DFT results

| crystal | symmetry | system | theory | remark | result |
|---|---|---|---|---|---|
| adsorbed H atom on suspended monolayer GeS with the puckered, black-phosphorus-like structure | - | - | rev-vdW-DF2 | not checked against measurements | formation energy for charge state q = 0, with H2 gas as the source 1.17 eV |
| monoclinic O2Zr | - | hydrogen–vacancy defect pair (H_{i}–V_{O}), charge 0, at a 3-fold site of O, C1 symmetry, local vibrational mode: the highest of 2 | HSE06 at r²SCAN's lattice | the H fills the vacancy | harmonic frequency ω 1386 cm-1 |
| CHCHC(CHC)CHCH adsorbed on Ni(111) | - | - | optB88-vdW//rev-vdW-DF2 | the same calculation in rev-vdW-DF2 missed its lab check | E_form using CH4 gas and H2 gas as references 7.76 eV |
| TiC | Fm-3m | Co on C's site | PBEsol on r²SCAN geometries | not checked against measurements | solution energy of Co relative to bulk Co and diamond 3.87 eV |
| gas-phase dissociative attachment (e + IrCl(OH) → OH⁻ + IrCl) | - | - | PBE0-D3(BJ)//ωB97X-D3(BJ) | not checked against measurements | reaction threshold energy from thermochemistry at 0 K 2.22 eV |
| gaseous TeO2F | - | name: fluorodioxotellurium | CCSD(T)//ωB97X-D3(BJ) | - | adiabatic electron affinity Eea 4.46 eV |
| slab of hexagonal wurtzite GaN(0001) in contact on both sides with the (0001) surface of short-circuited hafnium electrodes | - | 8 cation planes thick, hcp Hf strained to fit the film, single domain | r²SCAN+rVV10 | not checked against measurements | electrode ε2 (lower principal value, matched to film, tensile +) -0.1 %; major principal strain imposed on the electrode to fit the film (positive in tension) -0.1 % |
| Zr2PdH2 | I4/mmm | r2SCAN structure | LAK | - | average Fermi velocity 4.53 ×10⁵ m/s |
| otherwise H-covered InN(0001) | - | reaction H2(g) + CH3* → H* + CH4(g) (exchange with a surface group; the molecule's H atom bonds to the surface group's C atom, and the rest of the molecule stays on the surface) at a surface In atom, H on three top atoms in four, a neighbouring In bears H, 1.30 nm² cell | r²SCAN+rVV10 | - | change in activation energy on including ZPE, with the adsorbed state as the initial state 0.01 eV; zero-point vibrational energy (ZPVE) correction to the TS energy, relative to the separated reactants 0.08 eV; zero-point energy correction to the adsorption energy before reaction 0.07 eV; ΔZPE of reaction (separated reactants → separated products) 0.14 eV |
| InSb | F-43m | Te on Sb's site at the intrinsic stacking fault on (111), charge state +1, relative to its bulk site on the lower-energy side of the polar fault | HSE06 on r²SCAN geometries (VASP) | not checked against measurements; uncertain by about 0.005 eV from the potential step across the fault | site energy at 0.5 Å from the fault center toward the anion face (hexagonal stacking) -0.020 eV; relative energy of the site with local hexagonal stacking 3.3 Å from the fault midplane on the cation-face side -0.011 eV |
| Cl on the Ni sublattice at the Σ3 (111)[1-10] symmetric tilt GB of CaF2-type NiSi2 | - | most stable solute configuration, Γ = 1/0.88 atoms/nm² | DFT (r2SCAN) | - | distance between the chlorine solute and its closest nickel neighbor 2.39 angstrom; distance between the chlorine solute and its closest silicon neighbor 2.44 angstrom; Cl solute charge from Bader analysis -0.69 e; Voronoi volume of the Cl solute 19.0 Å³ |
| gaseous Bi(NH2)2 | - | name: diamidobismuth | binary-encounter-Bethe (BEB) theory on Hartree-Fock orbitals with an ωB97M-V threshold | not checked against measurements | total ionization cross section at an incident electron energy of 50 eV 9.79 Å²; total ionization cross section at an incident electron energy of 70 eV 10.0 Å²; total ionization cross section at an incident electron energy of 100 eV 9.52 Å²; total ionization cross section at an incident electron energy of 200 eV 7.32 Å²; total ionization cross section at an incident electron energy of 500 eV 4.20 Å²; total ionization cross section at an incident electron energy of 1000 eV 2.52 Å² |